Simulation summary

DFT-r2SCAN run on hexagonal TaB₂ [P6/mmm, #191], added Ru atom, on a B site, having kicked out the B atom finished: Ru site moment, m(Ru) = 0 Bohr magnetons, V_rel = 24.6 Å³, nearest Ru–B separation = 1.98 Å